tetragonal WO3 [P-42_1m, No. 113], Li substituting for W (LiW), substitution level 1/8 | GGA-PBEsol | calculated maximum gap around the Fermi energy 1.497 eV; vs experiment: undoped WO3 (monoclinic, P21/c): band gap = 2.8 eV
monoclinic WAlO4 [C2/m, No. 12], As substituting for Al (AsAl), substitution level 1/8 | HSE (remark: doubtful: the cell isn't fully relaxed) | calculated maximum gap around the Fermi energy 1.529 eV | calculated occupied-unoccupied gap 1.529 eV
hexagonal MoSeTe [P6_3mc, No. 186] | evGW@r2SCAN | calculated maximum gap around the Fermi energy 1.110 eV | calculated occupied-unoccupied gap 1.110 eV
orthorhombic In7FeP8 [Fmm2, No. 42], two dopants in close proximity | r2SCAN+rVV10 | calculated maximum gap around the Fermi energy 0.230 eV | calculated occupied-unoccupied gap 0.230 eV
SrH2O2 [Pnma] | HISS | calculated maximum gap around the Fermi energy 6.795 eV | calculated occupied-unoccupied gap 6.795 eV
orthorhombic Ga2AsSb [Pmn2_1, No. 31] | evGW0@r2SCAN | calculated maximum gap around the Fermi energy 0.917 eV | calculated occupied-unoccupied gap 0.917 eV; vs experiment: GaAs0.5Sb0.5 (alloy, F-43m): band gap = 0.81 eV
Si5Ge3Sn2 [Imm2] | HSE | calculated maximum gap around the Fermi energy 0.560 eV | calculated occupied-unoccupied gap 0.560 eV
Pb7Se5Te2 [C2/m] | HSE | calculated maximum gap around the Fermi energy 0.804 eV | calculated occupied-unoccupied gap 0.804 eV
AgBC4N4 [P-43m] | DD-r2SCANH | calculated maximum gap around the Fermi energy 8.172 eV | calculated occupied-unoccupied gap 8.172 eV
orthorhombic In3GaAl3P7 [Imm2, No. 44], Hf substituting for In (HfIn) (site 1 of 3), substitution level 1/6 | HSE (remark: doubtful: a missing or small moment may come from starting with too little spin, or none) | calculated maximum gap around the Fermi energy 1.562 eV | net spin magnetization integrated over the cell 0.000 μ_B | maximum spin magnetic moment on a single atom 0.000 μ_B
Lu2GeSiO7 [Cm] | MN15 | calculated maximum gap around the Fermi energy 7.404 eV | calculated occupied-unoccupied gap 7.404 eV
hexagonal InGaO3, vanadium substituting for Ga, substitution level 1/6 | optB88-vdW | calculated maximum gap around the Fermi energy 1.846 eV | calculated occupied-unoccupied gap 0.000 eV; vs experiment: undoped InGaO3 (β-Ga2O3 type, C2/m): band gap = 3.3 eV (approximate)
2H-GaS | LDA (VWN) | calculated maximum gap around the Fermi energy 1.471 eV | calculated occupied-unoccupied gap 1.471 eV; vs experiment: band gap = 2.5 eV
tetragonal LaGe2NbO8 [I-4, No. 82], neutral vacant Ge site (VGe) (site 2 of 2), 60-atom supercell | HSE12 (remark: doubtful) | calculated maximum gap around the Fermi energy 2.784 eV
tetragonal Ga2SiS [I-42d, No. 122], Sb substituting for Si (SbSi), 10% Sb-doped | HSE | calculated maximum gap around the Fermi energy 2.026 eV | calculated occupied-unoccupied gap 0.000 eV
monoclinic Sc2In3Ga3N8 [Cm, No. 8], neutral vacant N site (VN) (site 6 of 8), 32-atom supercell | HISS | calculated maximum gap around the Fermi energy 2.548 eV | calculated occupied-unoccupied gap 0.000 eV